Computed values

Within PBE, Na3BS3 (R-3c, no. 167) is found to have a density of 1.83 g cm⁻³, a decomposition energy ΔEd (compound minus competing phases) of 70 meV per atom and an energy of cohesion of 3.56 eV/atom.
Within r2SCAN+rVV10, RbKBe2V2O8 (P-3m1, no. 164) is found to have an incompressibility of 50 GPa.
Within r2SCAN, LiCuMnS2 (Fdd2, no. 43) is found to have a magnetic moment of 0.00 μB/atom.
BaSmFe2O5 (P4/mmm, no. 123) was studied in r2SCAN linear response, where its magnon bandwidth from linear-response theory equals 145 meV, its Weiss constant θ from linear-response Jij equals -175 K and its spin-wave speed c from linear-response exchange parameters equals 26.9 km s⁻¹.
VF3 (I4_132, no. 214) was studied in r2SCAN+U, where its formation energy per atom equals -3.06 eV/atom. Measurements on VF3 (R-3c) find a formation enthalpy of -1297 kJ/mol, or -3.3606 eV/atom (298.15 K).
ZrFeSi3 (Cmmm, no. 65) was studied in PBE, where its magnetic moment equals 0.00 μB/atom.
Se8IBr (P1, no. 1) was studied in r2SCAN+rVV10, where its calculated minimum vertical gap between the valence and conduction bands equals 1.46 eV.
La2Ti2O5Te2 (I4/mmm) was studied in r2SCAN, where its average volume per atom equals 19.5 Å^3/atom.
Within r2SCAN, GdCu4Al (Cmmm, no. 65) is found to have a shear elastic modulus of 55 GPa and a Young's modulus (Y) of 143 GPa.
La2ZnHfO6 (P2_1/c, no. 14) was studied in r2SCANh, where its magnetic moment equals 0.00 μB/atom.
Within r2SCAN+rVV10, TlMnF4 (C2/c, no. 15) is found to have an average volume per atom of 14.7 Å^3/atom.
Within r2SCAN+rVV10, TaMoTe4 (Pmn21) is found to have a magnetic moment of 0.00 μB/atom.